Calculated properties

Sr2NbHfO6 (space group P4/mmm) | PBE | mean atomic volume 13.8 Å3/atom
2H-WSe2 (space group P63/mmc), +2.4% biaxial strain in the (0001) plane, other dimensions held | r2SCAN+rVV10 | strain energy per atom 17.28 meV atom⁻¹ | ⟨σ_∥⟩ (tension positive) 5.367 GPa
SrHfO2 (space group R3m) | PBEsol | computed band gap 0.42 eV
Ge3Si (space group R3m) | r2SCAN | enthalpy of formation 0.01 eV atom⁻¹
2H-SiC (space group P63mc), started as wurtzite | r2SCAN (remark: doubtful: it includes the strain energy of another functional's geometry) | enthalpy of formation -0.36 eV atom⁻¹; vs observed: SiC (cubic, beta, F-43m): formation enthalpy -65.3 kJ/mol (298.15 K)
skutterudite CeRu4P12 | MACE-MPA-0 (machine-learned potential) | lowest optical phonon frequency at Γ (imaginary shown as negative) 83.49 cm⁻¹
NbW2Mo2 (space group Fmmm), -1% (100) biaxial strain | PET-MAD-S 1.6 (machine-learned potential) | mean atomic volume 16.1 Å3/atom
BiSbSeTe2, sheet | PBEsol (remark: doubtful) | ionization potential (IP) 5.01 eV
Ag (space group Fm-3m), at a pressure of 2.5 GPa | r2SCAN | near-Fermi-level density of states (DOS, window half-width ≈ 0.2 eV) 0.253 states/eV per atom | ⟨v_F⟩ 14.81 10⁵ m/s | Drude plasma energy ħω_p averaged over directions 9.413 eV | (ρλ)_avg over directions 8.398 10⁻¹⁶ Ω m²; vs observed: Ag (Fm-3m) at ambient pressure: plasma energy 9.1 eV (300 K, infrared Drude fit)
α-Ti (space group P63/mmc), -0.5% (0001) biaxial strain | PBEsol (remark: without LO-TO splitting) | highest Γ-point phonon frequency 193 cm⁻¹
NbSe2, 2D sheet, in-plane strain: +3.6%, biaxial | PBEsol | avg. NN distance r_NN 2.617 angstrom | height difference Δz between the highest and lowest atoms 3.264 angstrom | shortest center-to-vertex distance in the Nb coordination polyhedron 2.617 angstrom | longest Nb bond length in the first coordination shell 2.617 angstrom
TaNbN2 (space group C2), -3.6% uniaxial strain parallel to [100] | PET-OMat-S (machine-learned potential) | mean atomic volume 10.8 Å3/atom
GaInAsBi (space group Pmm2), same cell size and shape as GaInAsSb | PBEsol | computed band gap 0.00 eV
CdZnS2 (space group P-4m2), same cell size and shape as CdZnSe2 | Stillinger-Weber (force field) | K_0 52 GPa
MgCu2SnTe4 (space group I-4) | PET-OMat-S (machine-learned potential) | C44 23.24 GPa | VRH Poisson's ratio 0.324 | aggregate compressional wave velocity V_P 3.485 km s⁻¹ | S-wave velocity of the polycrystalline material 1.777 km s⁻¹ | Debye temperature from elastic wave velocities 189.4 K
Pb3S2Se (space group Cmmm) | PET-OMAD-S (machine-learned potential) | mean atomic volume 26.6 Å3/atom